Task: estimate the PBEsol+D3(BJ) result for a neutral As vacancy (4-fold site) in NaBe4As3 (R-3m) (32-atom cell, from the pure elements) (remark: doubtful: it includes the strain energy of another functional's geometry).
Answer: defect formation energy 3.40 eV

Q: What does WC give for chalcopyrite Ga₀.₅Al₀.₅As (remark: doubtful: it includes the strain energy of another functional's geometry)?
A: The energy of formation is -0.38 eV per atom.

Q: What does GGA-PBEsol give for the (11-20) surface of In2Al3P3Sb2 (R3m) (4.2 Å film)?
A: The electron affinity is 3.80 eV.

Q: What does LDA give for RbKBi2O4 (C2) (remark: doubtful: it includes the strain energy of another functional's geometry)?
A: The energy of formation is -1.41 eV per atom.

Task: estimate the r²SCAN+D3(BJ) result for P substituting for Se (site 4 of 4) in VMo2NbSe8 (P-6m2) (1 in 24) (remark: doubtful).
Answer: density of states within about 0.4 eV of the Fermi level 0.247 states/eV per atom, spin polarisation near the Fermi level 7.91 % and net spin moment of the cell 5.132 μB

Task: estimate the PET-OMAD-S (machine-learned potential) result for Sc4Nb6Ge5As (Amm2) (far pair).
Answer: interaction energy of the pair (negative for attraction) 0.021 eV

Q: What does r²SCAN give for zinc replacing silver (ZnAg) (next to 8 Ag and 4 Cu) in Ag₄Cu (I4/mmm) (1 in 20)?
A: The density of states within about 0.4 eV of the Fermi level is 0.247 states/eV per atom.

Q: What does PET-OMat-S (machine-learned potential) give for a neutral cadmium-on-magnesium antisite defect (CdMg) (site 2 of 3) in Mg₃Cd₃S₅Se (Pm) (24-atom cell, from the pure elements)?
A: The defect formation energy is 1.53 eV.

Task: estimate the LDA result for the Ti₄In₂C(001) surface (I4₁/amd) (12.7 Å film) (remark: doubtful: it includes the strain energy of another functional's geometry).
Answer: surface energy 1.37 J/m²

Q: What does HSE give for gallium replacing boron (GaB) in Rh₆BSn₄ (P6₃/mmc) (1 in 4)?
A: The substitution energy is 2.00 eV.

Q: What does WC give for the MgRuO₄(001) surface (P2₁/c) (5.0 Å film) (remark: doubtful: it includes the strain energy of another functional's geometry)?
A: The surface energy is 1.08 J/m².

Q: What does rev-vdW-DF2 give for MoVPt2Se8 (P2)?
A: The density of states within about 0.4 eV of the Fermi level is 0.416 states/eV per atom, the spin polarisation near the Fermi level is -8.19 % and the largest spin moment on one atom is 0.613 μB.